First-principles data

compound; theory; remark; E_max(proposed path) − E(gas-phase reactant) [eV]
*SiHI3 → *SiHI2 + *I over Mo(321); RPBE//rev-vdW-DF2; "it probably has a faster way to split; no saddle, as the path falls straight to the products; a reactant or product has no intact minimum; further bonds break past the saddle"; -3.32